| formula | space group | system | functional | result |
|---|---|---|---|---|
| wurtzite magnesium selenide | - | - | r2SCAN | mean electron effective mass 0.22 electron masses |
| ZnSiAsP | I212121 | 1 + 1 superlattice | HSE06 | mean distance from As to its 4 nearest neighbours 2.397 Å |
| Cr2V5Nb5 | Pmma, #51 | 2 + 2 superlattice | r2SCAN | formation energy 0.10 eV per atom |
| Ga4Co4CaSr | F222, #22 | 1 + 1 superlattice | r²SCAN+rVV10 | volume 17.3 Å³ per atom |